Relaxed structures from a DFT study of the gas-phase protolysis W((CH3)3CN)2(N(CH3)2)2 + HCOOH → W((CH3)3CN)2(N(CH3)2)(HCOO) + HN(CH3)2

They can include metastable forms and fragments. Learned potentials proposed many of the starting structures.

A free molecule (11 C, 25 H, 3 N, 2 O and 1 W atoms, singlet), relaxed in ωB97X-D3(BJ):
42
pbc="F F F"
W 0.169 -1.119 -0.536
C -2.062 1.891 -0.257
H -2.628 2.813 -0.465
H -2.656 1.261 0.424
H -1.127 2.16 0.254
C -1.761 1.132 -1.557
C -0.889 1.981 -2.492
H 0.057 2.246 -1.997
H -0.652 1.418 -3.407
H -1.412 2.909 -2.775
C -3.069 0.74 -2.26
H -3.645 1.637 -2.539
H -3.692 0.119 -1.598
H -2.854 0.163 -3.172
N -1.04 -0.076 -1.228
C 2.133 2.099 0.267
H 2.599 1.909 -0.712
H 1.12 2.492 0.096
H 2.719 2.871 0.792
C 2.075 0.805 1.09
C 3.493 0.277 1.349
H 3.452 -0.666 1.915
H 4.009 0.082 0.396
H 4.083 1.01 1.924
C 1.345 1.048 2.419
H 1.866 1.811 3.019
H 1.295 0.115 3.002
H 0.315 1.391 2.231
N 1.353 -0.207 0.36
C -0.19 -2.795 1.874
H -0.459 -2.263 2.806
H 0.899 -2.766 1.75
H -0.491 -3.852 1.979
N -0.855 -2.19 0.726
C -2.303 -2.228 0.845
H -2.654 -3.271 0.944
H -2.643 -1.671 1.739
H -2.772 -1.786 -0.043
O 1.017 -1.933 -2.243
C 1.748 -2.907 -1.787
H 2.347 -3.458 -2.54
O 1.761 -3.191 -0.593

The products' complex (13 C, 32 H, 4 N, 2 O and 1 W atoms, singlet), relaxed in ωB97X-D3(BJ):
52
pbc="F F F"
W 0.043 -0.855 -0.183
C -2.969 1.066 -2.257
H -2.311 1.043 -3.14
H -3.518 0.112 -2.219
H -3.695 1.885 -2.388
C -2.148 1.256 -0.973
C -1.347 2.565 -1.045
H -0.76 2.699 -0.125
H -2.014 3.434 -1.165
H -0.654 2.546 -1.902
C -3.077 1.273 0.25
H -2.487 1.378 1.173
H -3.638 0.328 0.314
H -3.797 2.106 0.188
N -1.242 0.148 -0.823
C 2.53 0.292 2.837
H 2.983 1 3.55
H 3.328 -0.149 2.221
H 2.054 -0.52 3.408
C 1.493 0.993 1.945
C 2.168 2.121 1.149
H 2.593 2.881 1.824
H 1.438 2.618 0.49
H 2.987 1.722 0.53
C 0.353 1.561 2.803
H -0.166 0.744 3.327
H 0.736 2.274 3.551
H -0.382 2.077 2.168
N 0.943 0.032 1.028
C 1.021 -0.069 -3.179
H -0.012 0.299 -3.21
H 1.664 0.546 -3.831
H 1.02 -1.106 -3.534
N 1.498 -0.037 -1.785
C 2.912 -0.434 -1.679
H 3.559 0.253 -2.252
H 3.208 -0.443 -0.623
H 3.033 -1.45 -2.072
C -0.453 -2.729 2.121
H -0.178 -3.784 1.924
H -1.193 -2.724 2.946
H 0.452 -2.207 2.455
N -0.996 -2.085 0.944
C -2.257 -2.653 0.518
H -2.669 -2.076 -0.321
H -2.991 -2.648 1.348
H -2.143 -3.702 0.179
O -0.038 -2.513 -1.775
C 0.924 -3.156 -1.266
H 1.183 -4.152 -1.681
O 1.583 -2.685 -0.31
H 1.428 0.923 -1.457

The reactants' complex (13 C, 32 H, 4 N, 2 O and 1 W atoms, singlet), relaxed in ωB97X-D3(BJ):
52
pbc="F F F"
W -0.426 -0.659 -0.278
C -0.459 2.413 -2.721
H -0.38 3.458 -3.064
H -1.306 1.939 -3.24
H 0.462 1.88 -3.006
C -0.659 2.356 -1.2
C 0.533 2.995 -0.477
H 0.392 2.924 0.611
H 1.465 2.478 -0.751
H 0.63 4.058 -0.752
C -1.962 3.063 -0.799
H -2.101 3.003 0.29
H -1.931 4.124 -1.094
H -2.823 2.589 -1.296
N -0.772 0.967 -0.818
C 3.344 -0.3 -0.677
H 3.248 -1.071 -1.458
H 2.915 0.636 -1.064
H 4.415 -0.138 -0.474
C 2.604 -0.736 0.596
C 3.189 -2.055 1.123
H 4.253 -1.937 1.385
H 2.643 -2.382 2.021
H 3.104 -2.845 0.36
C 2.7 0.352 1.673
H 2.149 0.045 2.575
H 3.751 0.54 1.947
H 2.258 1.291 1.306
N 1.214 -0.959 0.271
C -0.084 -3.125 -1.984
H 0.616 -3.324 -1.161
H -0.771 -3.986 -2.074
H 0.494 -3.054 -2.924
N -0.825 -1.897 -1.736
C -1.755 -1.585 -2.812
H -1.22 -1.466 -3.774
H -2.497 -2.394 -2.935
H -2.292 -0.652 -2.598
C -1.539 -2.32 1.908
H -0.49 -2.653 1.935
H -1.919 -2.301 2.946
H -2.128 -3.067 1.344
N -1.623 -0.989 1.307
C -2.983 -0.455 1.315
H -2.974 0.585 0.964
H -3.392 -0.469 2.343
H -3.666 -1.046 0.675
O -1.225 2.265 2.575
C -0.648 1.617 3.417
H -0.194 2.069 4.324
O -0.468 0.306 3.403
H -0.865 -0.088 2.554
